atomic H adsorbed on Mo(110) precovered with 3.6 Br per nm², 1.12 nm² cell by rev-vdW-DF2 -> net charge of the adsorbed species by Bader analysis -0.45 e, ΔWF on adsorption 0.01 eV, largest harmonic frequency of the adsorbed species 1180 cm^-1